First-principles data

Compound	Symmetry	System	Method	Remark	Result
F₂ adsorbed on Ge(100)-(2×1) with one OH and one H per dimer, all OH on the same side of the row	-	coverage 0.78 per nm², reacted: split into 2 × F (on Ge), 1 F-F bond opened	RPBE-D3//r2SCAN+rVV10	not checked against measurements	reactive adsorption energy from the gas (negative if exothermic) -5.88 eV
reaction Ru(Me-amd)2(CO)2* → Ru(Me-amd)(CO)2* + Me-amd* on Ru(0001) precovered with 1.9 Me-amd per nm²	-	1.59 nm² cell, Me-amd: N,N'-dimethylacetamidinate	harmonic transition-state theory on r2SCAN+rVV10//rev-vdW-DF2	the same calculation in rev-vdW-DF2 missed its lab check on clean surfaces' barriers; may be too fast, as any rise to the separated fragments isn't counted	log10 of the forward rate constant in s⁻¹ (200 °C) 10.1; log10 of the forward rate constant in s⁻¹ (300 °C) 10.9; log10 of the forward rate constant in s⁻¹ (400 °C) 11.4; log10 of the reaction probability per collision from the gas (300 °C, if the layer doesn't block it) 0.0
HfCl₄ + GeH₃ → HfCl₃ + GeH₃Cl (abstraction, gas phase)	-	-	transition-state theory with Eckart tunneling on PBE0-D3(BJ)//ωB97X-D3(BJ)	not checked against measurements; a lower saddle may exist; strong spin-orbit coupling is left out	log10 of the rate constant in cm³ molecule⁻¹ s⁻¹ (100 °C, high-pressure limit) -22.5; log10 of the rate constant in cm³ molecule⁻¹ s⁻¹ (200 °C, high-pressure limit) -20.5; log10 of the rate constant in cm³ molecule⁻¹ s⁻¹ (300 °C, high-pressure limit) -19.2; log10 of the rate constant in cm³ molecule⁻¹ s⁻¹ (400 °C, high-pressure limit) -18.3
reaction Ni(iPr-amd)2* → Ni(iPr-amd)* + iPr-amd* on Al/Ni-terminated NiAl(110) precovered with 8.5 H per nm²	-	1.64 nm² cell, iPr-amd: N,N'-diisopropylacetamidinate	harmonic transition-state theory on r2SCAN+rVV10//rev-vdW-DF2	the same calculation in rev-vdW-DF2 missed its lab check on clean surfaces' barriers; the barrier may be far too high, as the path may not begin at the reactant's lowest pose; the surface itself rearranges; DFT didn't follow the whole path; may be too fast, as any rise to the separated fragments isn't counted	log10 of the forward rate constant in s⁻¹ (200 °C) 7.5; log10 of the forward rate constant in s⁻¹ (300 °C) 8.4; log10 of the forward rate constant in s⁻¹ (400 °C) 9.0
initially bare W(110), then modified (added Cl: 3.5 per nm²)	-	recoil ejection of WCl from the surface, kick along the outward normal to the group WCl as a whole with ligands that it shared with its neighbours, which has 10 W-W and 2 Cl-W bonds to the surface and whose W lies 1.91 Å below the highest atom, 0.85 nm² cell at 0 K	DFT (r2SCAN)	-	mean length of its W-W bonds to the surface (before the kick) 2.89 Å; mean length of its Cl-W bonds to the surface (before the kick) 2.55 Å; W-Cl bond length within the group (before the kick) 2.58 Å; total Bader charge of the group (before the kick) -0.49 e; Bader charge of the kicked W (before the kick) 0.11 e; mean Bader charge of the W bonded to it (before the kick) 0.08 e
α-cristobalite SiO₂(101) surface with 4.9 single silanol groups/nm²	-	reaction O-SiH2(SiH3)* + NH3 → O-SiH2(NH2)* + SiH4 (co-reactant's ligand exchange; following O-H* + Si3H8 → O-SiH2(SiH3)* + SiH4; the grafted Si is bonded to one O of the surface), 1.63 nm² surface cell	rev-vdW-DF2//r2SCAN+rVV10	not checked against measurements	adsorption energy before reaction (negative if bound) -0.77 eV; reaction energy (from the separated reactants to the separated products) -0.52 eV; reaction energy (from the separated reactants to the separated products, at the best site found) -0.92 eV; reaction energy (from the separated reactants to the adsorbed products, before desorption) -0.75 eV; desorption energy of the gaseous product 0.24 eV
amorphous SiCN:H dielectric whose H atomic fraction is 21% (represented by Si₄₆N₃₂C₂₆H₂₈)	-	reaction Si-N + HCl → Si-Cl + H-N of one molecule with one Si-N bond, averaged over 3 representative bonds	r2SCAN on r2SCAN+rVV10 geometries	the same calculation in r2SCAN+rVV10 missed its lab check on reaction energies; the glass is a bond-switching model; this glass's gap and easiest reactions may be those of defects; many such bonds gave no path; at some sites the attacked bond doesn't fully break	reaction energy (from the free gas and the empty glass, negative if favourable) 1.20 eV
bixbyite In2O3	Ia-3	Ga on In's site next to Mg on In's site, charge 0, spin 1/2, on the In site with 6 O at a mean 2.18 Å and the In site with 6 O at a mean 2.19 Å, about C1 symmetry, nucleus: In with 6 O at 2.11 to 2.33 Å, 2.33 Å from the atom with the most spin	DD-PBE0 on HSE06 geometries	a lower, rearranged state exists; the isotropic part lacks core polarization	isotropic ¹¹⁵In hyperfine coupling a -51.1 MHz; axial ¹¹⁵In hyperfine coupling b (A∥ = a + 2b) -2.45 MHz
the reaction Ti(CH3)Cp2* → Ti(CH3)(Cp)* + (Cp)* on Si-terminated TiSi(210) (axes b < c < a)	-	-	RPBE//rev-vdW-DF2	this method puts whole depositions too far uphill	reaction energy (each species adsorbed separately) -0.78 eV
fluorinated monoclinic HfO2(-111), with 18.3 F per nm²	-	C atom (bonded to 3 H and C; C-C 1.52 Å) of intact adsorbed AlEt3, coverage 0.76 per nm²	r2SCAN ΔSCF on r2SCAN+rVV10 geometries	its lab check passed, but had no case like this; the surface is metastable, as it has a lower form; partly dissociated, with a bond stretched by over 18%; a bond of the surface opens	core-level C 1s binding energy (from the vacuum level of the adsorbate-free surface, calibrated to one measured line) 290.68 eV
clean θ-TaN(0001) (Ta-terminated)	-	ordered monolayer of the carboxylic acid C13H26O2 (R-COOH → RCOO* + ½ H2, R = dodecyl), packing density 5.38 molecules/nm², 2 per supercell	rev-vdW-DF2	this kind of calculation missed its lab check; such changes were mostly too negative; a carboxylate has bent over, and binds through its carbon too	change in work function on coating -1.69 eV
ZnSnO₃ in the amorphous state	-	reaction Sn-O + H2 → Sn-H + H-O of one molecule with one Sn-O bond, single 1.96 Å bond chosen for low E_TS, 5 O around the attacked Sn, 2 Zn and 1 Sn around the leaving O, whose other bonds make 104° and 124° with this one	PBE0-D3(BJ) on r2SCAN+rVV10 geometries	a learned potential made the glass; reducing the cations instead may be far more favourable; the attacked bond doesn't fully break	calculated gap of the cell at Γ (in the product) 3.27 eV
one He atom on free-standing graphene with a divacancy whose 4 rim atoms each carry one H	-	-	RPBE-D3(0) on r2SCAN+rVV10 geometries	r2SCAN+rVV10 missed its lab check on the few such cases measured	adsorption energy (in its physisorption well, negative if bound) -0.031 eV
amorphous oxide with a metal composition of In:Ga:Zn = 1:4:1	-	O atom (bonded to 2 Ga and 1 Zn at 1.83 to 1.99 Å) (the lower in coupling of 2 such), undefected host, quenched structure no. 7	r2SCAN with semicore states	such values missed their lab check; a learned potential made the glass	quadrupole coupling C_Q of ¹⁷O 5.23 MHz
Ru(CH₂CHCH₂)₂ + CH₃CH₂I → Ru(CH₂CHCH₂)₂(C₂H₅)I (gas phase, oxidative addition)	-	-	PW6B95-D3(BJ)//ωB97X-D3(BJ)	the same calculation in ωB97M-V missed its lab check on transition metals' reaction enthalpies; the path may end in a higher isomer of the product	reaction enthalpy at 298 K -156.7 kJ/mol
hydroxylated α-Al₂O₃(0001) surface with 15.3 bridging OH groups per nm²	-	Ta atom (in Cl3Ta; bonded to 3 Cl, and to 3 O of the surface) of the adsorbed product of the step O-H* + O-TaCl4* → (O)2TaCl3* + HCl (earlier: TaCl5 binds at O-H and loses Cl as HCl), adsorbed at a surface density of 0.73 × 10¹⁴ per cm²	PBEsol ΔSCF on r2SCAN+rVV10 geometries	not checked against measurements; the product may have lower forms; less sure for a transition metal in a compound	core-level Ta 4f7/2 binding-energy shift (relative to Ta bonded to 5 Cl in gaseous TaCl5) -3.25 eV